First-principles data

Calculations on SnGe$_2$SiO$_8$ [Cmmm, No. 65] with PBEsol yield a S-wave velocity of the polycrystalline material of 4.655 km s⁻¹ and a Θ$_D$ (elastic) of 723.1 K.

With r2SCAN, we obtain for Ir$_7$Nb$_5$ [Pmm2, No. 25] (at 12 GPa) a theoretical VBM–CBM gap of 0.0 eV.

Calculations on cubic perovskite potassium manganese chloride (at 1 GPa) with HSE06 yield an a-axis length of 4.994 angstrom, a ρ of 2.671 g/cm3, a mean nearest-neighbor separation of 2.704 angstrom, a shortest bond length from Cl to its first coordination sphere of 2.497 angstrom, a longest Cl bond length in the first coordination shell of 2.497 angstrom and a (V − V$_0$)/V$_0$ of -2.711 %. Measurements on KMnCl3 (tetragonal perovskite) at ambient pressure find a density of 2.67 g/cm³ (flotation in toluene).

With PBEsol, we obtain for Zn$_4$BeMgS$_6$ [Cm, No. 8] (-1% uniaxial strain along [100]) a hole eff. mass (directional harmonic avg.) of 0.581 mₑ, a strain energy per atom of 0.568 meV per atom and a σ$_{uniaxial}$ (tensile > 0) of -0.882 GPa.